monoclinic HfO2 (P21/c), C on O's site next to Sr on Hf's site, charge -1, spin 1/2, on the O site with 3 Hf at a mean 2.08 Å, about C1 symmetry, nucleus: Hf with 6 O at 2.02 to 2.29 Å and 1 C at 2.25 Å, 2.25 Å from the atom with the most spin by PBEsol on HSE06 geometries (remark: the isotropic part lacks core polarization) → ¹⁷⁷Hf isotropic hyperfine parameter a_iso -18.2 MHz, axial part (A∥ − A_iso)/2 of the ¹⁷⁷Hf hyperfine tensor 1.13 MHz